{"formula": "Sr2FeAsO6", "sg": "I4/m", "case": "spins alternating (101) planes", "xc": "r2SCAN", "strong-absorption onset (α = 10 μm⁻¹) [eV]": 2.354, "R(589 nm) [%]": 22.77, "refractive index at a wavelength of 589 nm": 2.818, "extinction coefficient k at 589 nm": 0.137, "refractive index at a wavelength of 193 nm": 1.875, "extinction coefficient k at 193 nm": 0.394}
{"formula": "C4Te6", "sg": "P21/c", "xc": "mBEEF", "strong-absorption onset (α = 10 μm⁻¹) [eV]": 1.216, "R(589 nm) [%]": 31.56, "refractive index at a wavelength of 589 nm": 2.860, "extinction coefficient k at 589 nm": 1.348, "refractive index at a wavelength of 193 nm": 1.925, "extinction coefficient k at 193 nm": 1.453}
{"formula": "SnZnY2O6", "sg": "C2/m", "xc": "DD-RSH-CAM", "strong-absorption onset (α = 10 μm⁻¹) [eV]": 7.096, "R(589 nm) [%]": 9.392, "refractive index at a wavelength of 589 nm": 1.884, "extinction coefficient k at 589 nm": 0.000, "refractive index at a wavelength of 193 nm": 2.228, "extinction coefficient k at 193 nm": 0.036}
{"formula": "KAgPtF6", "sg": "P312", "case": "+2% biaxial strain in the (0001) plane", "xc": "B3LYP", "strong-absorption onset (α = 10 μm⁻¹) [eV]": 4.495, "R(589 nm) [%]": 4.812, "refractive index at a wavelength of 589 nm": 1.562, "extinction coefficient k at 589 nm": 0.000, "refractive index at a wavelength of 193 nm": 1.715, "extinction coefficient k at 193 nm": 0.007}
{"formula": "GaY6ScN8", "sg": "P3m1", "case": "on the lattice of ScIn6GaN8", "xc": "PBEsol", "strong-absorption onset (α = 10 μm⁻¹) [eV]": 3.137, "R(589 nm) [%]": 24.61, "refractive index at a wavelength of 589 nm": 2.969, "extinction coefficient k at 589 nm": 0.037, "refractive index at a wavelength of 193 nm": 2.125, "extinction coefficient k at 193 nm": 1.940}
{"formula": "AgH4WNSe4", "sg": "I-4", "xc": "mBJ", "strong-absorption onset (α = 10 μm⁻¹) [eV]": 1.857, "R(589 nm) [%]": 32.45, "refractive index at a wavelength of 589 nm": 2.970, "extinction coefficient k at 589 nm": 1.351, "refractive index at a wavelength of 193 nm": 1.697, "extinction coefficient k at 193 nm": 1.096}
{"formula": "HfLa2CaO6", "sg": "R-3", "xc": "DD-r2SCANH", "strong-absorption onset (α = 10 μm⁻¹) [eV]": 7.296, "R(589 nm) [%]": 10.13, "refractive index at a wavelength of 589 nm": 1.934, "extinction coefficient k at 589 nm": 0.000, "refractive index at a wavelength of 193 nm": 2.321, "extinction coefficient k at 193 nm": 0.000}
{"formula": "WSBr4", "sg": "P-1", "xc": "HSE06+D3(BJ)", "strong-absorption onset (α = 10 μm⁻¹) [eV]": 2.343, "R(589 nm) [%]": 25.20, "refractive index at a wavelength of 589 nm": 3.016, "extinction coefficient k at 589 nm": 0.025, "refractive index at a wavelength of 193 nm": 1.780, "extinction coefficient k at 193 nm": 0.797}
{"formula": "BaGe2O3", "sg": "C2/c", "case": "at 2 GPa", "xc": "PBEsol", "strong-absorption onset (α = 10 μm⁻¹) [eV]": 2.322, "R(589 nm) [%]": 22.43, "refractive index at a wavelength of 589 nm": 2.740, "extinction coefficient k at 589 nm": 0.376, "refractive index at a wavelength of 193 nm": 1.868, "extinction coefficient k at 193 nm": 0.974}
{"formula": "Ca2AlTaO6", "sg": "Fm-3m", "case": "on the lattice of Sr2AlTaO6", "xc": "r2SCAN", "strong-absorption onset (α = 10 μm⁻¹) [eV]": 4.880, "R(589 nm) [%]": 12.69, "refractive index at a wavelength of 589 nm": 2.106, "extinction coefficient k at 589 nm": 0.000, "refractive index at a wavelength of 193 nm": 2.005, "extinction coefficient k at 193 nm": 0.830}
{"formula": "Al3InTe4", "sg": "P63mc", "xc": "r2SCAN+D3(BJ)", "strong-absorption onset (α = 10 μm⁻¹) [eV]": 2.749, "R(589 nm) [%]": 27.86, "refractive index at a wavelength of 589 nm": 3.235, "extinction coefficient k at 589 nm": 0.034, "refractive index at a wavelength of 193 nm": 1.149, "extinction coefficient k at 193 nm": 2.457}
{"formula": "HfO3", "sg": "Cmcm", "case": "-0.5% biaxial strain in the (010) plane", "xc": "MS0", "strong-absorption onset (α = 10 μm⁻¹) [eV]": 6.542, "R(589 nm) [%]": 11.53, "refractive index at a wavelength of 589 nm": 2.028, "extinction coefficient k at 589 nm": 0.000, "refractive index at a wavelength of 193 nm": 2.636, "extinction coefficient k at 193 nm": 0.121}
{"formula": "BaAs2Nb2O9", "sg": "I4/mmm", "xc": "HSE06+D3(BJ)", "strong-absorption onset (α = 10 μm⁻¹) [eV]": 3.917, "R(589 nm) [%]": 18.61, "refractive index at a wavelength of 589 nm": 2.517, "extinction coefficient k at 589 nm": 0.000, "refractive index at a wavelength of 193 nm": 2.067, "extinction coefficient k at 193 nm": 1.860}
{"formula": "WMg2O5", "sg": "Cmcm", "xc": "HSE06", "strong-absorption onset (α = 10 μm⁻¹) [eV]": 4.916, "R(589 nm) [%]": 11.54, "refractive index at a wavelength of 589 nm": 2.029, "extinction coefficient k at 589 nm": 0.000, "refractive index at a wavelength of 193 nm": 1.689, "extinction coefficient k at 193 nm": 1.487}
{"formula": "OsLaRa2O6", "sg": "Fm-3m", "xc": "r2SCAN+rVV10", "strong-absorption onset (α = 10 μm⁻¹) [eV]": 3.257, "R(589 nm) [%]": 17.10, "refractive index at a wavelength of 589 nm": 2.410, "extinction coefficient k at 589 nm": 0.001, "refractive index at a wavelength of 193 nm": 2.828, "extinction coefficient k at 193 nm": 0.965}
{"formula": "ScB3N4", "sg": "P-43m", "case": "P-42m order", "xc": "r2SCAN", "strong-absorption onset (α = 10 μm⁻¹) [eV]": 4.090, "R(589 nm) [%]": 18.70, "refractive index at a wavelength of 589 nm": 2.524, "extinction coefficient k at 589 nm": 0.000, "refractive index at a wavelength of 193 nm": 2.362}